First-principles data

We ran HISS+SOC on the (010) surface of SrV2O6 in C2/m (5.4 Å film) and found that its CBM depth below vacuum is 3.79 eV. We ran r²SCAN on the hexagonal Zr3Au3Cu2(10-10) surface in P-62m (5.9 Å film) and found that its calculated bandgap is 0.00 eV. When the neutral silver vacancy (11-fold site) in tetragonal Ag5InF8 in I-4 (28-atom cell) is calculated with HSEsol (remark: doubtful), the calculated largest energy gap near the Fermi level is 1.167 eV. When trigonal ordered YPt2In0.5Ga0.5 in P-3m1 is calculated with HSE06, the E_form is -1.17 eV atom⁻¹. When a neutral Te-on-Se antisite (site 2 of 4) in Pb6SnSe4Te3 in Cm (42-atom cell) is calculated with HSE06, the calculated largest energy gap near the Fermi level is 0.624 eV and the calculated highest occupied to lowest unoccupied eigenvalue gap is 0.624 eV. When the monoclinic Ir2Co2NiAl5(110) surface in P2/m (10.6 Å film) is calculated with BEEF-vdW, the density of states within about 0.2 eV of the Fermi energy is 0.545 states/eV per atom. We ran r²SCAN on rhombohedral Ir2CoAl4 in R-3m and found that its lattice constant a is 4.161 Å and its c-axis lattice parameter is 19.98 Å. We ran r²SCAN on copper on the platinum site (site 2 of 4) in tetragonal Hf2Pt9Zn in P4/mmm (1 in 18) and found that its lattice constant a is 3.963 Å, its c-axis lattice parameter is 11.88 Å, its average of the 12 shortest interatomic distances from the doping site is 2.814 Å and its relative change in mean atomic volume is -0.570 %.